{"formula": "M'-type yttrium orthotantalate", "case": "(010) face, 10.8 Å film", "xc": "vdW-DF2", "ionization energy [eV]": 7.76}